First-principles data

Crystal; Symmetry; Case; Method; Remark; Result
tetragonal Ag3Cu7(110) slab; P4/mmm; 4.0 Å film; GGA-PBEsol; doubtful; density of states within about 0.2 eV of the Fermi energy 0.280 states/eV per atom
monoclinic HfSbSe4; C2/m; two-dimensional crystal, 4 layers; optB88-vdW; -; density of states within about 0.2 eV of the Fermi energy 0.451 states/eV per atom
TaW2Mo2; R-3m; (0001) surface, 4.6 Å film; HSE; -; density of states within about 0.2 eV of the Fermi energy 0.929 states/eV per atom
Au3In2Sb; Cmcm; (010) surface, 11.1 Å film; r2SCAN+SOC; doubtful; density of states within about 0.2 eV of the Fermi energy 0.448 states/eV per atom
IrRh2Pt; R-3m; (10-10) surface, 7.8 Å film; r²SCAN; -; density of states within about 0.2 eV of the Fermi energy 1.527 states/eV per atom
Sr2Ir2Sn; C2/c; (010) surface, 9.1 Å film; HSE; -; density of states within about 0.2 eV of the Fermi energy 0.379 states/eV per atom
LuCo2Ge2; I4/mmm; -; HSE; -; density of states within about 0.2 eV of the Fermi energy 0.228 states/eV per atom
rhombohedral Zr2ZnN(11-20) slab; R-3m; 9.8 Å film; GGA-PBEsol; -; density of states within about 0.2 eV of the Fermi energy 0.589 states/eV per atom
tetragonal Pt5Pd3; P4/mmm; -; r2SCAN+rVV10; -; density of states within about 0.2 eV of the Fermi energy 1.784 states/eV per atom
monoclinic PtSnNb2S8; Pm; two-dimensional crystal, 2 layers; rVV10; -; density of states within about 0.2 eV of the Fermi energy 0.362 states/eV per atom
hexagonal Nb4GaC2P; P-6m2; -; optB88-vdW; -; density of states within about 0.2 eV of the Fermi energy 0.385 states/eV per atom
orthorhombic MoPt2(110) slab; Immm; 6.8 Å film; r2SCAN+SOC; -; density of states within about 0.2 eV of the Fermi energy 0.810 states/eV per atom
tetragonal Mg4Sc5Rh; P4/mmm; -; r2SCAN+rVV10; doubtful; density of states within about 0.2 eV of the Fermi energy 0.796 states/eV per atom
orthorhombic Ca2Cu3O5(100) slab; Cmmm; 3.8 Å film; HSE; -; density of states within about 0.2 eV of the Fermi energy 0.254 states/eV per atom
Sc2FeAg; P4/mmm; -; GGA-PBEsol; -; "density of states within about 0.2 eV of the Fermi energy 0.538 states/eV per atom; ⟨v_F⟩ 4.422 10⁵ m/s"
tetragonal Mg2LaInSi(100) slab; I4mm; 8.8 Å film; AM05; -; density of states within about 0.2 eV of the Fermi energy 0.744 states/eV per atom
rhombohedral FrRhF6(11-20) slab; R-3; 4.0 Å film; GGA-PBEsol; -; "density of states within about 0.2 eV of the Fermi energy 0.935 states/eV per atom; spin polarisation near the Fermi level -100 %; highest spin magnetic moment among all atomic sites 1.035 Bohr magnetons"
hexagonal Ti2PtCuAl2(11-20) slab; P-6m2; 8.7 Å film; r2SCAN+SOC; -; density of states within about 0.2 eV of the Fermi energy 0.906 states/eV per atom
ScZnSn; Pnma; (010) surface, 6.4 Å film; r²SCAN; -; density of states within about 0.2 eV of the Fermi energy 0.610 states/eV per atom
tetragonal CaRuRhC2(100) slab; I-4m2; 7.4 Å film; r²SCAN; -; density of states within about 0.2 eV of the Fermi energy 0.289 states/eV per atom
monoclinic La3Pt2Cu4(001) slab; C2/m; 8.0 Å film; GGA-PBEsol; -; density of states within about 0.2 eV of the Fermi energy 0.680 states/eV per atom
tetragonal ScCrO4(110) slab; I41/amd; 7.2 Å film; r²SCAN; -; "density of states within about 0.2 eV of the Fermi energy 0.309 states/eV per atom; spin polarisation near the Fermi level 100 %; highest spin magnetic moment among all atomic sites 1.527 Bohr magnetons"
Sc4ZrAg5; P4/mmm; (110) surface, 9.5 Å film; v2-sregTM; -; density of states within about 0.2 eV of the Fermi energy 1.067 states/eV per atom
ScPtNiGa; P63mc; (10-10) surface, 3.6 Å film; HISS+SOC; doubtful; density of states within about 0.2 eV of the Fermi energy 0.448 states/eV per atom